Computed values

formula; space group; functional; calculated smallest direct gap [eV]
monoclinic Bi2InS4I; C2/m, monoclinic; DFT (PBEsol); 1.512